DD-RSH-CAM+SOC predicts that Hf1 O4 Zn2 [C2/m] has a calculated bandgap of 6.16 eV.

TASK predicts that Na1 Pt2 Te3 [R-3m] has a calculated bandgap of 0.77 eV.

DFT-PBEsol gives MgYIr2Ga2 [P-3m1] (-1% biaxial strain in the (0001) plane) a calculated bandgap of 0.00 eV.

DFT-HSE06 gives CaYSeS [R3m] (+2.4% shear strain between [0001] and [1-100]) a calculated bandgap of 0.00 eV.

LAK gives RaSe2 [C2/c] (on the lattice of RaS2) a calculated bandgap of 1.38 eV.

HSE12s gives La3 Mg1 O1 [Pm-3m] a calculated bandgap of 0.00 eV.

r²SCANh predicts that Zr2Rh2AsP [P-4m2] has a calculated bandgap of 1.89 eV.

r²SCAN-L gives Pb1 S2 Se2 Ti1 [P3m1] a calculated bandgap of 0.00 eV.

HSE03 gives rocksaline MgMoN2 a calculated bandgap of 1.11 eV.

r²SCAN+rVV10 gives In1 Ni2 [Fd-3m] (in the unit cell of Cu2In) a calculated bandgap of 0.00 eV.

LAK predicts that rhombohedral bismuth ferrite [R3c] has a calculated bandgap of 2.17 eV.

GLLB-SC predicts that Al2 As3 In2 P1 [P3m1] has a calculated bandgap of 1.58 eV.